Calculated properties

r2SCAN+rVV10 with HSE06 band edges predicts that the V_{As} defect in Ca6Bi2AsP (P21/c) (in the growth that favours it most) has a formation energy E_f of the defect with charge +3 for a Fermi level at the top of the valence band of 0.22 eV, a formation energy E_f of the defect with charge +2 for a Fermi level at the top of the valence band of 0.11 eV, a formation energy E_f of the defect with charge +1 for a Fermi level at the top of the valence band of 0.79 eV and a formation energy E_f of the defect with charge 0 for a Fermi level at the top of the valence band of 2.15 eV. DD-RSH-CAM predicts that the N_{Se} defect in CuMg2AlSe4 (I-42m) (remark: further charges may be stable) has a (0/−1) defect level above the top of the valence band of 1.92 eV and a (0/−1) defect level below the bottom of the conduction band of 1.77 eV. DFT-HSE06 gives a (101) slab of zircon-type ErVO4 (terminated by Er over 2 O, from the bulk band edges) (remark: 4f levels left out) an ionization potential of 6.9 eV. PBE0 predicts that Y_{Hf}-Al_{Si} in zircon-type HfSiO4 has a (−1/−2) defect level above the top of the valence band of 1.61 eV. DFT-r2SCAN gives Mg_{Si}-Al_{Si} in α-quartz SiO2 (remark: the host may rearrange around Al_Si–Mg_Si(0)) a (0/−1) defect level above the top of the valence band of 1.53 eV. r2SCAN with HSE06 band edges gives the V_{S} defect in NaBS2 (R-3c) (site 18e at 0.24 0 0.25) (remark: further charges may be stable) a number of singly occupied orbitals in the +2 charge state of 0.00, a number of singly occupied orbitals in the +1 charge state of 1, a number of singly occupied orbitals in the 0 charge state of 0.00 and a number of singly occupied orbitals in the -1 charge state of 1. r2SCAN with HSE06 band edges gives the Si_{V} defect in scheelite-type YVO4 (remark: further charges may be stable) a (0/−1) defect level above the top of the valence band of 1.28 eV and a (0/−1) defect level below the bottom of the conduction band of 3.12 eV. DFT-r2SCAN predicts that Na on Zn's site next to S on O's site in wurtzite ZnO (P63mc) (remark: Na_Zn–S_O(+5) can rearrange into a lower defect; the host may rearrange around Na_Zn–S_O(+5); Na_Zn–S_O(+5) may not be converged) has a (+5/+3) defect level above the top of the valence band of -0.37 eV.